Calculated properties

## Ga<sub>2</sub>Al<sub>5</sub>P<sub>7</sub> (space group Imm2)
DD-r2SCANH results
computed energy gap: 2.4 eV

## Sn<sub>3</sub>Se<sub>2</sub>Te (space group C2/c)
DFT (LDA) results
ΔE<sub>f</sub>: -0.4 eV per atom

## Ca<sub>6</sub>InGaO<sub>2</sub> (space group Fm-3m)
HSE12s results
computed energy gap: 0.0 eV

## Na<sub>4</sub>RaP<sub>2</sub> (space group R-3m), -2% [1-100] uniaxial strain
DFT-PBEsol results
lowest Γ-point phonon frequency excluding acoustic modes (imaginary reported as negative): 54.23 1/cm

## Ba<sub>2</sub>ZnO<sub>3</sub> (space group Pnma)
DFT-PBEsol results
ε(0): 18

## Ba<sub>2</sub>SeH<sub>2</sub> (space group P-3m1), at a pressure of 8 GPa
vdW-DF3-opt2 results
average volume per atom: 23 Å^3/atom

## VAl (space group Cmmm)
r2SCAN-L results
electronic density of states near the Fermi level (within about 0.2 eV): 0.627 states/eV per atom
mean Fermi speed: 3.758 10⁵ m/s

## Cs<sub>2</sub>ZnSnCl<sub>6</sub> (space group Fm-3m)
DFT-PBEsol results
average volume per atom: 28 Å^3/atom

## ZrAl3-type Pd<sub>3</sub>In (space group I4/mmm), +2% [001] uniaxial strain
PET-OMat-S (machine-learned potential) results
remark: without LO-TO splitting
ω<sub>max</sub>(Γ): 191 1/cm

## Sc<sub>2</sub>InAlN<sub>4</sub> (space group P4mm), +2.25% biaxial strain parallel to (001)
TPSSh results
computed direct gap E<sub>g</sub>,dir: 1.146 eV

## TaRh3Zn2 (space group P4/mmm)
DFT-HSE06 results
computed energy gap: 0.0 eV

## Sn<sub>2</sub>Si<sub>3</sub>Ge<sub>3</sub> (space group Pm), +1% [001] uniaxial strain
DFT (LDA) results
energy relative to the unstrained structure: 0.867 meV per atom
σ<sub>uniaxial</sub> (tensile > 0): 1.184 GPa

## Mg<sub>2</sub>NaAlTe<sub>4</sub> (space group I-42m)
PET-OMAD-S (machine-learned potential) results
remark: without LO-TO splitting
ω<sub>max</sub>(Γ): 307 1/cm

## Cs<sub>3</sub>Ag<sub>2</sub>Cl<sub>2</sub>Br<sub>3</sub> (space group I4/mmm)
DFT-HSE06 results
ΔE<sub>f</sub>: -1.4 eV per atom

## LiNa3I4 (space group I-42m)
DFT-r2SCAN results
average electron effective mass: 0.36 m_e

## dicesium hexachloroplutonate (space group P-3m1), +2.4% biaxial strain parallel to (11-20)
PBE0 results
maximum local spin moment: 4.240 Bohr magnetons

## Cd<sub>2</sub>I<sub>3</sub>Cl<sub>3</sub> (space group C2)
DFT-PBEsol results
direction-averaged optical dielectric constant: 3.372
n<sub>avg</sub> (long-wavelength limit, mean over directions): 1.836

## BaAg<sub>2</sub>Al (space group R-3m)
PET-MAD-S 1.6 (machine-learned potential) results
average volume per atom: 27 Å^3/atom

## Rb<sub>3</sub>K<sub>3</sub>Hg<sub>3</sub>TeSe<sub>2</sub> (space group Imm2)
DFT-PBEsol results
remark: doubtful
average electron effective mass: 0.43 m_e

## BaSr2Ga (space group P4mm)
DFT-PBEsol results
orientation-averaged ρλ product: 30.88 10⁻¹⁶ Ω m²
ab-plane ρ × λ: 27.45 10⁻¹⁶ Ω m²
c-axis resistivity–mean free path product: 41.13 10⁻¹⁶ Ω m²
Poisson's ratio (Hill): 0.225
v<sub>L</sub> (polycrystal): 2.909 km/s
transverse acoustic velocity v<sub>T</sub> in polycrystalline form: 1.732 km/s

## ZrPt<sub>2</sub>SSe<sub>5</sub> (space group Cm)
DFT-HSE06 results
remark: doubtful: it includes the strain energy of another functional's geometry
ΔE<sub>f</sub>: -0.8 eV per atom

## CsLiMgO2 (space group C2/m)
MACE-MPA-0 (machine-learned potential) results
lowest Γ-point phonon frequency excluding acoustic modes (imaginary reported as negative): 34.51 1/cm

## MgZnSSe (space group R3m), -2.4% biaxial strain in the (10-10) plane
PBEsol on HSE06 bands with spin–orbit coupling results
remark: doubtful
300 K electron mobility averaged over x, y and z: 442.8 cm²/Vs
directionally averaged electron mobility in the plane of the applied strain at room temperature: 420.1 cm²/Vs
electron mobility perpendicular to the strained plane at room temperature: 488.3 cm²/Vs
directionally averaged hole mobility at room temperature: 55.03 cm²/Vs
in-plane averaged hole mobility μ<sub>h</sub> (strained plane, T = 300 K): 63.19 cm²/Vs
hole mobility perpendicular to the strained plane at room temperature: 38.72 cm²/Vs

## Ta<sub>2</sub>NbV<sub>3</sub>Mn<sub>6</sub> (space group Cmmm), +3% (010) biaxial strain, out-of-plane dimension fixed
PET-OMat-S (machine-learned potential) results
lowest Γ-point phonon frequency excluding acoustic modes (imaginary reported as negative): 100.6 1/cm